Calculated properties

compound & space group & system & method & remark & result \\
\hline
amorphous InGaZnO4 of low density (5.24 g/cm³) & - & H atom (neighbours Zn at 1.64 Å (which has 3 O), Zn at 1.78 Å (4 O); nearest O at 2.50 and 2.72 Å) at an O vacancy holding one H (charge 0; as H on metal; the missing O was bonded to 1 Ga and 2 Zn; nearest metals Ga at 1.8 Å, Zn at 1.9 Å, Zn at 2.1 Å, Zn at 2.8 Å and Zn at 3.8 Å) & DFT-r2SCAN & not checked against measurements; a learned potential made the glass; it may ionize in a larger cell; this form is never the stable one in HSE06 & ¹H isotropic hyperfine coupling constant 104 MHz; A_min(¹H) (hyperfine principal value of smallest magnitude) 98.0 MHz; intermediate-magnitude principal value of the ¹H hyperfine tensor 100 MHz; strongest principal hyperfine coupling to the hydrogen-1 nucleus 115 MHz \\
polar orthorhombic (Pca21) Hf0.5Zr0.5O2 with La on 6.25% of the cation sites, Ge on 3.12% of the cation sites and compensating vacancies on 1.56% of the O sites & - & stress-free, one quasi-random Zr15Hf14La2GeO63 cell, uniform polarization reversal through the tetragonal structure & DFT-r2SCAN & the same calculation in r2SCAN+rVV10 missed its lab check; includes an atom's hop to another site; real films switch at far lower fields & homogeneous-switching coercive field from the path's steepest slope, forward 21.5 MV/cm; theoretical intrinsic coercivity from the steepest slope of the polarization-reversal path, backward 6.4 MV/cm \\
elementary step AlHF2* + * → AlF2* + H* on W(110) & - & - & harmonic transition-state theory on rev-vdW-DF2 & this method missed its lab check on barriers & base-10 logarithm of the forward reaction rate constant in s⁻¹ at 200 °C 13.0; base-10 logarithm of the forward reaction rate constant in s⁻¹ at 300 °C 13.1; base-10 logarithm of the forward reaction rate constant in s⁻¹ at 400 °C 13.1; base-10 logarithm of the per-site reverse rate constant in s⁻¹ at 300 °C and unit coverages 12.2; log10 of the reactive sticking probability at 300 °C 0.0 \\
RuCl2* → RuCl* + Cl* on the Al-terminated RuAl(100) surface & - & - & rev-vdW-DF2 & this method puts whole depositions too far uphill & surface reaction energy ΔE, each adsorbate in its own cell -0.54 eV \\
amorphous WO3 with 4.1 OH per nm² (a model of tungsten's native oxide) & - & reaction [C5H13O2Si]* + Ru(tmm)(CO)3 → [C5H13O2Si]Ru(tmm)(CO)2* + CO (Ru(tmm)(CO)3 = tricarbonyl(trimethylenemethane)ruthenium) at a full inhibitor layer of trimethoxy(propyl)silane (bound by Si(nPr)(OMe)3 + H* → SiC5H13O2* + CH4O; 2.0 per nm²), 1.46 nm² cell, gas at 10 Pa & transition-state theory on optB88-vdW//r²SCAN+rVV10 & not checked against measurements; an unconfirmed saddle; one patch of a glass that a learned potential made; with estimated vibrations & lg(k/s⁻¹) for the reaction starting from the adsorbed state, 250 °C -5.0 \\
a-HfO2 with a surface OH coverage of 6.7 per nm² & - & reaction O-H* + HfI4 → O-HfI3* + HI at a full inhibitor layer of acetylacetone (enol) (bound by Hacac + OH* → C5H7O2* + H2O; 3.3 per nm²), supercell area of 1.19 nm² & ωB97M-V//r²SCAN+rVV10 & not checked against measurements; a surface atom is drawn up, over an unknown barrier; one patch of a glass that a learned potential made & final-state energy with products adsorbed, relative to reactants at infinite separation -0.06 eV; reaction energy from the separated reactants to the separated products 0.26 eV \\
CaCu2P2 & I4/mmm & r2SCAN structure & DFT-r2SCAN & - & average Fermi velocity 5.07 ×10⁵ m/s \\
Cu & Fm-3m & unsupported 3.1-nm-thick nanosheet with (111) faces, made, 15 atomic planes, ordered array of 9 F adatoms per nm² on the upper surface, at 300 K, current flow in the [10-1] direction & PBEsol on rescaled r²SCAN geometries & not checked against measurements & ballistic Landauer conductance per unit width at μ − E_F = -0.2 eV 35.1 G₀/nm; ballistic Landauer conductance per unit width at μ − E_F = -0.1 eV 35.7 G₀/nm; ballistic Landauer conductance per unit width at μ − E_F = +0.1 eV 35.7 G₀/nm; ballistic Landauer conductance per unit width at μ − E_F = +0.2 eV 36.0 G₀/nm \\
porous organosilicate glass (SiCOH) with two methyl groups to three Si (modelled as Si27C18O45H54) & - & reaction Si-O + NH3 → Si-NH2 + H-O of one molecule with one Si-O bond, at one 1.62 Å bond picked as typical, with the attacked Si bonded to 3 O and 1 C, and the leaving O to 2 Si at an angle of 141° to the bond, before the molecule comes & r²SCAN+rVV10 & the glass is a bond-switching model & Bader charge on Si at the site of attack 3.15 e; Bader charge on the leaving O atom -1.64 e \\
gas-phase reaction Al(tBu)3 + NH3 → Al(tBu)2(NH2) + isobutane & - & - & PBE0-D3(BJ) & not checked against measurements & enthalpy of reaction at 298 K -125.2 kJ/mol; entropy of reaction at 298 K and 1 bar 32 J/(mol K) \\
an As dangling bond (backed by two Ga) near the interface of Al2O3 on As-terminated GaAs(001) & - & 0.7 Å into the GaAs from interface 1, the upper As-terminated (001) face of GaAs against Al2O3, total charge +1, reaction: As-H + H in a bond of the channel → bare As + H2 & HISS & one path at one site in one model; the bonds that change differ from those named; an end point may not be fully relaxed; the path dips below its start; the reactants have a lower arrangement; not checked against measurements & initial-state energy relative to an isolated neutral dangling bond, gas-phase H2 and a hole at the valence-band maximum of GaAs -0.35 eV \\
tetragonal (P42/nmc) Hf0.5Zr0.5O2 with Y on 6.25% of the cation sites, Ge on 3.12% of the cation sites and compensating vacancies on 1.56% of the O sites & - & stress-free, one quasi-random Zr15Hf14Y2GeO63 cell & DFT-HSE06 & the same calculation in r2SCAN+rVV10 missed its lab check & direction-averaged clamped-strain static permittivity 35.7; ε_min^S (static, smallest principal value) 20.5; intermediate principal low-frequency dielectric constant at constant strain, ionic plus electronic 43.1; highest principal component of the static clamped-strain permittivity 43.6 \\